Computed values

With PET-OMat-S (machine-learned potential), we obtain for monoclinic Mg2MnB6 in C2/m a Voigt–Reuss–Hill shear modulus of 154.8 GPa, a Hill-averaged Young's modulus of 377.4 GPa, a Voigt-Reuss-Hill Poisson ratio ν_VRH of 0.219, a polycrystalline longitudinal sound velocity of 11.05 km s⁻¹, a polycrystalline transverse sound velocity of 6.629 km s⁻¹ and a Debye characteristic temperature from elastic data of 1057 K.
With optB86b-vdW, we obtain for tetragonal Li2MgZrO4 in I-4m2 (remark: doubtful: it includes the strain energy of another functional's geometry) an enthalpy of formation of -2.94 eV atom⁻¹.
With SCAN, we obtain for the (11-20) face of rhombohedral Ga3Al2P2As3 in R3m (8.0 Å film) a calculated energy band gap of 1.38 eV.
With GGA-PBEsol, we obtain for the (11-20) face of 2H-gallium(III) phosphide (7.7 Å film) an avg. NN distance rNN of 2.317 Å, a film thickness t from the outermost nuclear positions of 6.120 Å and a shortest interatomic distance of 2.295 Å.